At the LDA level, P42/nmc-phase ZrO₂ with 12.5% Al and 6.25% Ti cation substitution, compensated by vacancies on 3.12% of the O sites (zero external stress, random alloy modelled by one Zr₂₆Al₄Ti₂O₆₂ SQS) (remark: not checked against measurements) shows a shortest edge of the pseudocubic cell of 4.989 Å, a middle edge of the pseudocubic cell of 5.009 Å and a longest edge of the pseudocubic cell of 5.122 Å.

At the PBEsol level, Er-substituted rutile TiO₂ (8-f.u. supercell, 2 Er_Ti, 1 oxygen vacancy) (stress-free Imm2 phase, lowest-energy configuration sampled) (remark: not checked against measurements) shows a lowest zone-center optical phonon (23-atom cell, no LO-TO splitting) of 41 cm-1 and a highest zone-center optical phonon (23-atom cell, no LO-TO splitting) of 809 cm-1.

According to rev-vdW-DF2, the surface reaction CH₃I_ads → CH₃_ads + I_ads on single-crystal Mo(321) (remark: not checked against measurements) has a reaction energy (each species adsorbed separately) of -2.38 eV.

At the a collision-limit estimate on r²SCAN-D4//PBE0-D3(BJ) level, the gas-phase reaction CI4 → CI3 + I (remark: not checked against measurements) shows a log10 of an upper bound on the high-pressure rate constant in s⁻¹ (200 °C) of 3.5, a log10 of an upper bound on the high-pressure rate constant in s⁻¹ (300 °C) of 6.0 and a log10 of an upper bound on the high-pressure rate constant in s⁻¹ (400 °C) of 7.7.

At the r²SCAN level, Si substituting for Hf neighboring interstitial O in monoclinic HfO₂ (No. 14) (charge -2, on the O site with 3 Hf at 2.04 to 2.14 Å, atom: Si with 4 O at 1.63 to 1.69 Å, part of the defect) shows a Bader charge of Si (ground state) of 3.16 e.

According to LC-ωPBE-D3(BJ)/SMD//B3LYP-D4, the aqueous cleavage of the Si-Si bond of Si(SiH3)(OH)2-SiH3 (a cluster model of silicon) by NH3 (3 further explicit waters, etchant at 1 mol/L, associative path) (remark: this method missed its lab check) has a Gibbs energy of the reactant complex relative to the separated reactants (25 °C) of 12.1 kJ/mol, a Gibbs energy of the first transition state relative to the separated reactants (Si-N forms, 25 °C) of 52.4 kJ/mol, a Gibbs energy of the first intermediate relative to the separated reactants (adduct, 25 °C) of 46.3 kJ/mol, a Gibbs energy of the second transition state relative to the separated reactants (Si-Si breaks, 25 °C) of 103.9 kJ/mol, a Gibbs energy of the second intermediate relative to the separated reactants (with the bond broken and a new group on the center, 25 °C) of 98.8 kJ/mol and a Gibbs energy of the third transition state relative to the separated reactants (H transfer, 25 °C) of 99.1 kJ/mol.

At the r²SCAN+rVV10 level, the reaction Si-CH3 + NH3 → Si-NH2 + CH4 of one molecule with one Si-CH3 bond in OSG network (SiCOH) of composition Si₂₂C₂₂O₃₃H₆₆ with as many CH3 groups as silicon atoms (attack at the Si of one SiO3C1 unit, 1.84 Å bond taken as typical, leaving C attached to 3 H and 1 Si at 109°, 111° and 113° to this bond) (remark: not checked against measurements; the glass is a bond-switching model; other bonds change too) shows an energy of the molecule beside the bond before it reacts (relative to the free gas and the empty glass) of 0.35 eV.

At the ωB97X-D3(BJ) level, gaseous Ta(O)H(OiPr)2⁺ (doublet, rearranged, cation of: hydridodiisopropoxooxotantalum) shows a shortest Ta-O distance of 1.816 Å and a shortest Ta-H distance of 2.808 Å.